DFT results

[WC] orthorhombic ordered Sc2LiAl0.5Ga1.5 (space group Amm2) (remark: doubtful: it includes the strain energy of another functional's geometry): formation energy referenced to the P4/mbm phases of Sc2LiGa2 and Sc2LiAl2 = 1.164 meV atom⁻¹